Calculated properties

formula	symmetry	system	theory	mean atomic volume [Å³/atom]
HfP4O12	Pbcn	-	r2SCAN	14.2
Ti2AsTe2	R-3m	-	r2SCAN	23.9
Pr2NiGe3	P6/mmm, No. 191	-	r2SCAN	21.5
PdSbO4	P2_1/c, No. 14	-	r2SCAN	11.7
LaPt2Be2	I4/mmm, No. 139	no spin	r2SCAN	16.8
AuInF6	P-1	no spin	r2SCAN	14.6
NaPd2Te3	P-3m1, No. 164	-	r2SCAN+rVV10	26.1
Hg8Zn3RuTe12	P1, No. 1	no spin	r2SCAN+rVV10	32.0
ZrTaN3	Ibca, No. 73	-	r2SCAN	12.3
Bi24Ga7AlO48	Cm	-	r2SCANh	15.5
RbP3O8	Pc, No. 7	-	r2SCAN	18.0
Ag2HgGeTe3Se	Cm, No. 8	-	r2SCAN+rVV10	29.9